First-principles data

1. 3R-MoS2 in R3m, sheet, 1 layer: r2SCAN+rVV10 directionally averaged hole effective mass (harmonic mean) 0.561 m0
2. TaNSe in P2_1/c, (010)-oriented surface, 11.5 Å thin film: DFT-LDA nearest-neighbor distance averaged over all atoms 2.179 Å, z_max − z_min of the slab's atomic positions 11.45 Å, shortest nearest-neighbor distance 1.862 Å
3. InAlN2 in Pna21, (100) surface, 11.5 Å film: GGA-PBE IP 5.2 eV
4. Sn2GeSi in P-4m2, biaxially strained by +0.5% in the (001) plane: GGA-PBEsol unit-cell parameter a 4.306 Å, unit-cell parameter c 6.012 Å
5. Ba2CaB2O6 in C2/m, (100)-oriented surface, 12.6 Å thin film: PW91 IP 4.1 eV
6. Ge4SeS3 in Cm: GGA-PBE unit-cell parameter a 11.23 Å, cell length b 7.693 Å, unit-cell parameter c 4.040 Å
7. Pb3S2Se in Imm2, (100)-oriented surface, 4.3 Å thin film: PET-OMAD-S (machine-learned potential) (remark: doubtful) surface energy per unit area 0.3 J m⁻²
8. In2AsSb in R3m, (11-20)-oriented surface, 8.9 Å thin film: PBE+D3(BJ) IP 4.6 eV
9. CoCu2 in I4/mmm, (001)-oriented surface, 11.2 Å thin film: MEAM (force field) surface energy per unit area 1.4 J m⁻²
10. Hf3SiO8 in R-3: GGA-PBE crystal density 9.008 g cm⁻³, nearest-neighbor distance averaged over all atoms 1.921 Å, average distance d_avg from Hf to the 6 nearest atoms 2.141 Å
11. Ti4S2Te5Se, sheet: PET-MAD-S 1.6 (machine-learned potential) (remark: doubtful: the cell and its end members may not have kept one structure) alloy formation energy referenced to the corresponding Ti2SSe3 and Ti2STe3 sheets -1.849 meV/atom
12. HZn2PO5 in P-1, Cu dopant on a Zn site (site 1 of 2), on 1 of 8 sublattice sites: r2SCAN+rVV10 total spin moment per cell 1 μ_B, largest on-site spin moment 0.712 μ_B